{"compound": "orthorhombic ordered Mg0.4Zn0.6O", "space_group": "Imm2", "system": "+1% [100] uniaxial strain", "method": "PBEsol", "V/N [Å^3/atom]": 12}